First-principles data

Q: What does HSEsol give for ordered Mg<sub>0.5</sub>Zn<sub>0.5</sub>S<sub>0.5</sub>Se<sub>0.5</sub> in #6?
A: The enthalpy of mixing ΔH<sub>mix</sub> from the Pmn21 end members Zn<sub>2</sub>SSe and Mg<sub>2</sub>SSe is 13.64 meV/atom.